DFT results

According to r2SCAN+rVV10, the reaction O-ZnMe* + O3 → O-Zn(OOOMe)* (oxidant's insertion; following O-H* + ZnMe2 → O-ZnMe* + CH4; the grafted Zn is bonded to one O of the surface) on silanol-terminated SiO2(101) in the α-cristobalite structure, αOH = 4.9 OH/nm² (single silanols only) (1.63 nm² cell) (remark: its electronic state is in doubt; the surface has already gained unpaired spins) has a ZPE correction to the activation barrier, relative to the adsorbed state of 0.01 eV and a ZPE correction to the adsorption energy of the unreacted adsorbed state of -0.01 eV.